Simulation summary

compound & space group & method & directionally averaged hole effective mass (harmonic mean) [m_0] \\
\hline
Zn5Sn3Se7Te & Pm, monoclinic & TASK & 0.898 \\